formula & symmetry & case & theory & electron work function [eV] \\
\hline
hexagonal Mg5Rh2 intermetallic & No. 194 & (10-10) surface, outermost layer half a plane of Mg, subsurface Mg & r2SCAN & 3.65 \\
orthorhombic YPtAl2 intermetallic & No. 63 & (100) surface, outermost layer YPtAl2, subsurface YPtAl2 & r2SCAN & 4.18 \\
orthorhombic MgAg3Zn4 intermetallic & No. 71 & (001) surface, outermost layer AgZn, subsurface 2 Zn & r2SCAN & 4.13 \\
D022 VNi3 (001) surface & - & outermost layer 2 Ni, subsurface VNi & r2SCAN & 4.51 \\
hexagonal Y3Mg3Ir2Pd intermetallic & No. 189 & (0001) surface, outermost layer Y3Pd, subsurface Mg3Ir2 & r2SCAN & 3.25 \\
orthorhombic LaAgIn2 intermetallic & No. 63 & (010) surface, outermost layer La, subsurface 2 In & r2SCAN & 3.24 \\
tetragonal Ag4Cu3F10 (silver copper fluoride) & No. 139 & (001) surface, outermost layer AgF, subsurface CuF2 and AgF & r2SCAN & 4.90 \\
hexagonal Sm2Mn12P7 (samarium manganese phosphide) & No. 174 & (11-20) surface, outermost layer Mn, subsurface P and 2 Mn & r2SCAN & 3.77 \\
cubic Ti7TaC8 (titanium tantalum carbide) & No. 225 & (110) surface, outermost layer Ti3TaC4, subsurface Ti4C4 & r2SCAN & 4.02 \\
cubic Ru2FeAl intermetallic & No. 225 & (111) surface, outermost layer half a plane of Al, subsurface Ru & r2SCAN & 4.52 \\
tetragonal CaMg4Si3 (calcium magnesium silicide) & No. 123 & (100) surface, outermost layer Mg2Si2, subsurface CaMg2Si & r2SCAN & 3.94 \\
tetragonal SmCoGa5 intermetallic & No. 123 & (101) surface, outermost layer Ga, subsurface Ga and CoGa & r2SCAN & 4.46 \\
tetragonal Er2Mg2Ru intermetallic & No. 139 & (001) surface, outermost layer Er, subsurface Ru & r2SCAN & 3.02 \\
RuNb3S6 & P6322 & (0001) surface, ending in half a plane of Ru over 3 S & r2SCAN & 4.59 \\
rhombohedral Zr6ON (0001) surface & No. 148 & outermost layer O, subsurface 3 Zr & r2SCAN & 3.83 \\
tetragonal SrAg2Sn2 intermetallic & No. 139 & (001) surface, outermost layer half a plane of Ag, subsurface Sn & r2SCAN & 4.29 \\
rhombohedral Sc6Mg3O (scandium magnesium oxide) & No. 166 & (10-11) surface, outermost layer half a plane of O, subsurface ScMg2 & r2SCAN & 3.53 \\
monoclinic Sr2LaPtO6 (strontium lanthanum platinum oxide) & No. 14 & (010) surface, outermost layer O, subsurface O and Sr & r2SCAN & 4.81 \\
hexagonal Zr3RhPd2Al3 intermetallic & No. 189 & (0001) surface, outermost layer Zr3Rh, subsurface Pd2Al3 & r2SCAN & 3.62 \\
tetragonal IrGa3 intermetallic & No. 136 & (100) surface, outermost layer 2 Ga, subsurface Ir & r2SCAN & 4.24 \\
monoclinic Hf6C5O (131) surface & No. 12 & outermost layer Hf6C5O, subsurface Hf6C5O & r2SCAN & 3.09 \\
AlGeP & P3m1 & (10-11) surface, ending in Ge over Al & r2SCAN & 4.55 \\
La5Sn3 & I4/mcm & (211) surface, ending in La over La & r2SCAN & 2.71 \\
cubic AgCr2S4 (silver chromium sulfide) & No. 227 & (111) surface, outermost layer Ag, subsurface 3 S & r2SCAN & 5.73 \\
hexagonal LaRhIn intermetallic & No. 189 & (11-21) surface, outermost layer 2 Rh, subsurface 2 La & r2SCAN & 3.22 \\
orthorhombic MnFeCo6 intermetallic & No. 38 & (011) surface, outermost layer half a plane of Co, subsurface 2 Co and FeCo & r2SCAN & 4.49 \\
Ni3PtSi4 & P21/m & (012) surface, ending in 4 Si over Ni3Pt & r2SCAN & 4.85 \\
Cu2CdSnSe2S2 & Fmm2 & (010) surface, ending in CdSnSe2 over S & r2SCAN & 5.27 \\
4H hexagonal perovskite barium rhodate (0001) surface & - & outermost layer Rh, subsurface BaO3 & r2SCAN & 5.20 \\
orthorhombic Cu2GeSeS2 (011) surface & No. 44 & outermost layer half a plane of Cu, subsurface S & r2SCAN & 4.32 \\
tetragonal yttrium palladium borocarbide (101) surface & No. 139 & outermost layer half a plane of Y, subsurface Pd & r2SCAN & 2.84 \\
tetragonal Ta3Si2 (tantalum silicide) & No. 127 & (110) surface, outermost layer Ta2Si2, subsurface Si & r2SCAN & 4.37 \\